compound; symmetry; method; enthalpy of formation [eV per atom]
RbTlMn2Br8; P-3, trigonal; r2SCAN+U+rVV10; -1.10